{"compound": "Sn5GeSe6", "space_group": "C2/m", "system": "(010) surface, 18.7 Å film", "method": "HSE12s", "remark": "doubtful: it includes the strain energy of another functional's geometry", "surface energy γ [J/m²]": 0.23}
{"compound": "Cd4Ba4P4BrCl3", "space_group": "#160", "method": "r2SCAN+D3(BJ)", "remark": "doubtful: it includes the strain energy of another functional's geometry", "E_f [eV atom⁻¹]": -1.36}
{"compound": "La4PdPSe2", "space_group": "P2/m", "method": "MS1", "average DOS within approximately ±0.4 eV of the Fermi level [states/eV per atom]": 0.685}
{"compound": "Zn3BeS4", "space_group": "#121", "system": "(100) slab, 13.1 Å slab", "method": "DFT (LDA)", "theoretical direct band gap [eV]": 1.252}
{"compound": "Au5Cu3", "space_group": "#38", "method": "PET-MAD-S 1.6 (machine-learned potential)", "volume [Å3/atom]": 15.6}
{"compound": "LaMg4Sr3", "space_group": "#123", "method": "vdW-DF-cx", "average DOS within approximately ±0.4 eV of the Fermi level [states/eV per atom]": 0.922}
{"compound": "CrLiGe2O6", "space_group": "#15", "system": "(001) slab, 5.1 Å slab", "method": "PET-OMat-S (machine-learned potential)", "surface energy γ [J/m²]": 1.17}
{"compound": "WTa2N3", "space_group": "#143", "system": "neutral vacancy on the Ta sublattice (6-fold site), 36-atom simulation cell", "method": "DFT (PBEsol)", "average DOS within approximately ±0.4 eV of the Fermi level [states/eV per atom]": 0.215}
{"compound": "VSr3Si2O8", "space_group": "#164", "system": "Sn at the Si position, 1 in every 6 substituted", "method": "hybrid DFT (HSE06)", "theoretical largest spacing between adjacent energy levels near the Fermi level [eV]": 2.570, "theoretical HOMO-LUMO energy gap ΔEHL [eV]": 2.570, "total spin moment ms of the cell [μ_B]": 9, "maximum spin magnetic moment on a single atom [μ_B]": 2.329}
{"compound": "HfCoAl", "space_group": "P31m", "system": "neutral Hf-on-Co antisite (9-fold site), 27-atom cell", "method": "hybrid DFT (HSE06)", "average DOS within approximately ±0.4 eV of the Fermi level [states/eV per atom]": 0.446}
{"compound": "Ag3RbTe2", "space_group": "#12", "system": "(110) slab, 4.3 Å slab", "method": "DFT (PBEsol)", "average nearest-neighbor distance ⟨dNN⟩ [Å]": 2.758, "vertical distance between the film's topmost and bottommost nuclei [Å]": 3.904, "shortest nearest-neighbor distance [Å]": 2.636}
{"compound": "ZnCd5Se5Te", "space_group": "#1", "system": "S at the Se position (site 2 of 5), 1 in every 10 substituted", "method": "hybrid DFT (HSE06)", "theoretical largest spacing between adjacent energy levels near the Fermi level [eV]": 1.572, "theoretical HOMO-LUMO energy gap ΔEHL [eV]": 1.572}